Calculated properties

Q: What does PET-MAD-S 1.6 (machine-learned potential) give for a neutral boron-on-rhodium antisite defect (B_Rh) in LaRh2B2N (I4/mmm, No. 139) (30-atom supercell, referenced to the pure elements)?
A: The energy of formation is 2.82 eV.

Q: What does r2SCAN+rVV10+SOC give for a neutral vacant indium site (Va_In) in Rh2ZnIn2 (P4/mbm, No. 127) (30-atom supercell, referenced to the pure elements) (remark: doubtful)?
A: The energy of formation is 2.09 eV.